DFT results

r²SCAN+rVV10 run on C32H28Cl2CuN4O2 [P-1] finished: electron mass 9° off the a-axis = 4.6 m0, conduction-band effective mass at 17° from [011] = 19 m0, conduction-band effective mass at 19° from [01−1] = 29 m0
DFT-r2SCAN run on Ti3IrPd2 [P4/mmm] finished: titanium 3d occupation number per atom = 2.8, Ti 3d-band center vs. EF (occupied states) = -2.08 eV, iridium 5d occupation number per atom = 7.9, Ir 5d-band center vs. EF (occupied states) = -3.58 eV, palladium 4d occupation number per atom = 9.2, Pd 4d-band center vs. EF (occupied states) = -3.82 eV